formula & system & functional & remark & lower limit of log10 of the uptake rate on TiN(100) over that on Si3N4 (150 °C) & lower limit of log10 of the uptake rate on TiN(100) over that on Si3N4 (250 °C) & lower limit of log10 of the uptake rate on TiN(100) over that on Si3N4 (350 °C) & upper limit of log10 of the uptake rate on TiN(100) over that on Si3N4 (150 °C) & upper limit of log10 of the uptake rate on TiN(100) over that on Si3N4 (250 °C) & upper limit of log10 of the uptake rate on TiN(100) over that on Si3N4 (350 °C) \\
\hline
bare TiN(100) surface relative to an amorphous Si$_3$N$_4$ surface with NH$_2$ and NH densities of 4.3 and 4.3 nm⁻² & initial uptake of tricarbonyl(2,3-dimethylbutadiene)ruthenium after the inhibitor pyridine (100 Pa; a layer with a one-molecule gap in each cell wherever it stays), precursor gas at 10 Pa & transition-state theory on rev-vdW-DF2//r2SCAN+rVV10 (no better than guessing on published processes) & this method missed its lab check on sticking probabilities; first steps on ideal surfaces, not a film's selectivity; one patch of a glass that a learned potential made; the limits are for a further step that takes 1 s or no time; the slab has a lower form; this approach missed its lab check on selectivity; uptake on TiN(100) may be too low & -7.2 & -8.9 & -10.0 & -3.9 & -3.6 & -3.4 \\